Calculated properties

Task: estimate the r²SCAN+rVV10 result for CuCa (P6$_{3}$/mmc).
Answer: ρ × λ (worst axis) 17.6 ×10⁻¹⁶ Ω m²

Q: What does DFT-r2SCAN give for Zn$_{3}$Zr$_{3}$N (Fd-3m)?
A: The bulk modulus K is 139 GPa.

Q: What does DFT-r2SCAN give for Sc$_{4}$PSeS$_{2}$ (P2/m)?
A: The bulk modulus K is 98 GPa.

Task: estimate the DFT-r2SCAN result for AgMg$_{4}$Sc$_{5}$ (P4/mmm).
Answer: L* 79, color coordinate a* -1, colour coordinate b* 1 and C* 1